r2SCAN predicts that Ag3LaCa4 in #140 has a formation energy from the elements of -0.23 eV per atom.

HSEsol predicts that Bi2TlCl7 in #2 has a formation energy from the elements of -1.06 eV per atom.

r²SCAN+U gives FeMnNaO4 in #36 a maximum magnetic moment on an individual atom of 3.79 μB, a Js of 0.00 T and a min(E_non-FM) − EFM of -40 meV per magnetic atom.

PBE gives Eu4LiB3N6 in #229 a formation energy from the elements of -1.09 eV per atom.

HSE06 gives FeAgCs2F6 in #225 a theoretical Eg of 4.12 eV.

r2SCAN gives Al2GeO6H2 in #15 a theoretical density of 3.81 g/cm3, an energy relative to the most stable decomposition products of 7 meV/atom and a cohesive energy (E_coh) of 5.29 eV per atom.

r2SCAN predicts that ScPt2BiO8 in #12 has a magnetization M of 0.00 μB/atom.

r²SCAN+U gives RhSc3FeAg3O9 in #156 an average volume per atom of 12.9 Å³/atom.

r²SCAN+U gives AuMnF6 in #139 an average volume per atom of 17.3 Å³/atom.

r2SCAN gives BaSr2As2 in Pnma a formation energy from the elements of -1.30 eV per atom.

HSE06 predicts that SrLuCuS3 in Cmcm has a theoretical minimum direct band gap of 2.49 eV.

r²SCAN+rVV10 gives TlCuFe2Se4 in P4122 a formation energy from the elements of -0.37 eV per atom.